Computed values

Within r2SCAN+U, MnMgO2 in R-3m (300 K) is found to have a frequency below which heat is carried in 100 nm grains (50%) of 165 cm-1 and a frequency below which heat is carried in 100 nm grains (90%) of 358 cm-1.
MgMo2O10P2 in P-1 (300 K) was studied in r2SCAN+U, where its frequency below which heat is carried in 100 nm grains (50%) equals 102 cm-1 and its frequency below which heat is carried in 100 nm grains (90%) equals 245 cm-1.
Within r2SCAN+rVV10, rucklidgeite (PbBi2Te4) in R-3m (at 300 K) is found to have a frequency below which heat is carried in 100 nm grains (50%) of 32 cm-1 and a frequency below which heat is carried in 100 nm grains (90%) of 90 cm-1.
Within r2SCAN+U, SnCoZnO4 in Imma (600 K) is found to have a frequency below which heat is carried in 100 nm grains (50%) of 81 cm-1 and a frequency below which heat is carried in 100 nm grains (90%) of 231 cm-1.
Nb2ZrZnO8 in P2 (300 K) was studied in r2SCAN, where its frequency below which heat is carried in 100 nm grains (50%) equals 80 cm-1 and its frequency below which heat is carried in 100 nm grains (90%) equals 290 cm-1.
Within r2SCAN, Ca2ZrTiGe2O10 in P-1 (at 300 K) is found to have a frequency below which heat is carried in 100 nm grains (50%) of 96 cm-1 and a frequency below which heat is carried in 100 nm grains (90%) of 418 cm-1.
Within r2SCAN, SnAgLa3S7 in P6_3 (300 K) is found to have a frequency below which heat is carried in 100 nm grains (50%) of 41 cm-1 and a frequency below which heat is carried in 100 nm grains (90%) of 92 cm-1.
Zn2CaSrF8 in I-4 (300 K) was studied in r2SCAN, where its frequency below which heat is carried in 100 nm grains (50%) equals 49 cm-1 and its frequency below which heat is carried in 100 nm grains (90%) equals 208 cm-1.